crystal & symmetry & system & theory & remark & result \\
\hline
surface-hydroxylated anatase TiO2(001) (4.7 OH_t/nm²) & - & surface O atom (bonded to Ti, and to Ti of the adsorbate; accepting an H bond from O; 0.1 Å above the adsorbate-free surface's top heavy atom) beside the adsorbed product of the step O-Ti(NMe2)3* + O3 → O-Ti(NMe2)2(NMeCH2-OOOH)* (earlier: Ti(NMe2)4 binds at O-H and loses NMe2 as HNMe2), 0.78 nm⁻² coverage & r2SCAN on r2SCAN+rVV10 geometries & the real surface's full reconstruction is left out; the product may have lower forms & Bader charge on O in the ground state -1.18 e; Bader charge of O with the core hole (hole charge included) -0.74 e \\
amorphous In-Ga-Zn-O (In:Ga:Zn = 10:1:1) & - & O atom (bonded to 3 In and 1 Zn at 2.09 to 2.27 Å), melt-quench model no. 7, without defects & HSE06 on r2SCAN geometries & such values missed their lab check; a learned potential made the glass & ¹⁷O NMR quadrupolar coupling parameter C_Q -3.39 MHz \\
bond-switching model of amorphous SiO2 at normal density & - & one NO molecule, closest guest–host pair O···O at 2.63 Å, in one cell's bottleneck centred 2.48 Å from the nearest atom of the glass without the guest & rev-vdW-DF2 on r2SCAN+rVV10 geometries & not checked against measurements; the glass is a bond-switching model; the search can miss sites where the gas takes an electron or reacts & activation energy of permeability (peak of the lowest-barrier path across the glass, gas-phase reference) 0.15 eV; bottleneck energy of the easiest diffusion path through the glass, relative to the most stable site 0.47 eV \\
GeH4 adsorbed on a free monolayer of h-BN & - & coverage 0.74 per nm², intact & ωB97M-V//r2SCAN+rVV10 & not checked against measurements & energy of adsorption, negative when adsorption is favorable -0.24 eV \\
monolayer H-WTe2 on a polar CuInP2S6 monolayer & - & √3×√3 on 1×1 cells, rotated by 30°, the polar layer strained to fit, the polar layer's dipole away from H-WTe2, which lies on its side without the Cu & rev-vdW-DF2 & not checked against measurements & valence band offset (H-WTe2's edge minus the polar layer's) 1.395 eV; valence band edge of H-WTe2 relative to the vacuum below the polar layer -4.629 eV; conduction band offset (H-WTe2's edge minus the polar layer's) 0.883 eV; conduction band edge of H-WTe2 relative to the vacuum below the polar layer -3.486 eV \\
cubic BAs & F-43m, cubic & Cl_i center, q = +1, without phonon-carrier scattering & PBEsol (partly with r2SCAN force constants) + T-matrix and Boltzmann transport & the same calculation in r2SCAN missed its lab check on dopants that give free carriers; from a small supercell, whose images affect the defect strongly; rough, as an atom is too loosely held to be harmonic & threshold defect concentration (10% decrease in lattice thermal conductivity κ_lat, 300 K) 6.3e+17 per cm³; threshold defect concentration (50% decrease in lattice thermal conductivity κ_lat, 300 K) 6.6e+18 per cm³ \\
SiCl4* → SiCl3* + Cl* on a RuSi(110) slab (CsCl type, Ru/Si-terminated) with a preadsorbed F coverage of 12.3 nm⁻² & - & lateral cell area: 0.97 nm² & optB88-vdW//rev-vdW-DF2 & the same calculation in rev-vdW-DF2 missed its lab check on clean surfaces' barriers; the layer has a lower arrangement that the search missed; the surface itself rearranges; counts from the reactant's rearranged layer; the top may be too high, as its layer is in a higher form than the reactant's; may include a further rebuilding of the surface; only an estimate, as no saddle converged; DFT didn't follow the whole path; the clean surface's value is doubtful; it binds differently on the clean surface & ΔE_a,app (covered − clean), with gas-phase reference states 2.90 eV \\
amorphous In-Zn-O with In:Zn = 1:2 & - & O atom (neighbours Zn at 1.89 Å (which has 4 O), Zn at 1.90 Å (4 O), In at 2.19 Å (5 O); 3.12 Å from the defect) at an O vacancy (charge 0; the missing O was bonded to 2 In and 2 Zn; nearest metals Zn at 1.5 Å, Zn at 1.6 Å, In at 2.3 Å, In at 2.6 Å and Zn at 2.9 Å), 1 eV smearing, energy calibration from the experimental ZnO peak position & r2SCAN with half a core hole & such values missed their lab check; a learned potential made the glass & O K-edge absorption onset at a cross section of 0.25 Mb 531.00 eV; O K-edge absorption centroid position in the 528–548 eV window 538.40 eV; O K-edge NEXAFS peak position (1st of 3) 533.6 eV; O K-edge absorption peak energy (2nd of 3 peaks) 538.9 eV; oxygen K-edge NEXAFS peak position (3rd peak out of 3) 543.1 eV \\